Calculated properties

Experiment gives Rb2Te (phase not stated) a density of 3.62 g/cm³ (pycnometric).
Q: What does PBE give for cubic dirubidium telluride?
A: The density ρ is 3.12 g/cc, the energy above the lowest-energy combination of other phases is -163 meV atom⁻¹ and the cohesive energy per atom is 2.33 eV/atom.

Q: What does PBEsol give for tetragonal Ge1 Mn1 O4 in No. 109?
A: The average volume per atom is 9.3 A^3/atom.

Task: estimate the r2SCAN result for CuWO3F2 in P21/m.
Answer: density ρ 6.23 g/cc and cohesive energy per atom 5.29 eV/atom

Task: estimate the PBEsol result for rhombohedral Cd2 Mg2 Na1 P3 in No. 166.
Answer: E_form -0.38 eV/atom

Task: estimate the r2SCAN result for Cs2NbSbO6 in C2/m.
Answer: density ρ 5.38 g/cc, energy above the lowest-energy combination of other phases 0 meV atom⁻¹ and cohesive energy per atom 4.96 eV/atom

Task: estimate the an optimally tuned hybrid (PBE-based) result for monoclinic Na1 O4 Rb2 V1 in No. 11.
Answer: tuned short-range exact-exchange mixing parameter 22.6 % and position variance ⟨r²⟩ − ⟨r⟩² of the tuning Wannier function 1.25 Å²

Q: What does r2SCAN+U+rVV10 give for tetragonal Cl4 Cs1 Mo1 in No. 123?
A: The computed direct band gap is 2.22 eV.

Q: What does r2SCAN+U+rVV10 give for KMnI3 in Pnma?
A: The net spin moment is 0.00 μB per atom.

Q: What does r2SCAN+rVV10 give for hexagonal Lu1 P1 S2 Zn2 in No. 186?
A: The E_form is -1.25 eV/atom.

Q: What does r2SCAN+rVV10 give for monoclinic barium diazide in No. 11?
A: The average volume per atom is 15.9 A^3/atom.

Task: estimate the HSE06 result for monoclinic lithium yttrium double tungstate in No. 15.
Answer: net spin moment 0.00 μB per atom

Task: estimate the HSE06 result for rhombohedral Br3 Cl1 Cu3 Li1 in No. 160.
Answer: computed direct band gap 2.88 eV